Simulation summary

Q: What does r²SCAN+rVV10 give for amorphous Si80Na15Zn5 oxide (remark: a learned potential made the glass; this method failed its lab check; its conductivities tend to be low)?
A: The Allen–Feldman κ at 100 K is 0.454 W/mK, the Allen–Feldman κ at 150 K is 0.618 W/mK, the Allen–Feldman κ at 200 K is 0.731 W/mK, the Allen–Feldman κ at 250 K is 0.812 W/mK, the Allen–Feldman κ at 400 K is 0.958 W/mK and the Allen–Feldman κ at 500 K is 1.01 W/mK.

Q: What does r²SCAN+rVV10 give for amorphous Ga₀.₂₆Sb₀.₂Te₀.₅₄ (remark: a learned potential made the glass; this method failed its lab check; its conductivities tend to be low)?
A: The Allen–Feldman κ at 600 K is 0.148 W/mK.

Task: estimate the r²SCAN+rVV10 result for amorphous Sn76Si24 oxide (remark: a learned potential made the glass; this method failed its lab check; its conductivities tend to be low).
Answer: Allen–Feldman κ at 100 K 0.378 W/mK, Allen–Feldman κ at 150 K 0.495 W/mK, Allen–Feldman κ at 200 K 0.574 W/mK, Allen–Feldman κ at 250 K 0.629 W/mK, Allen–Feldman κ at 400 K 0.717 W/mK and Allen–Feldman κ at 500 K 0.744 W/mK

Task: estimate the r²SCAN+rVV10 result for amorphous Si₀.₃N₀.₁₄O₀.₁H₀.₄₆ (ρ = 1.978 g/cm³) (remark: a learned potential made the glass; this method failed its lab check; its conductivities tend to be low).
Answer: Allen–Feldman κ at 600 K 0.692 W/mK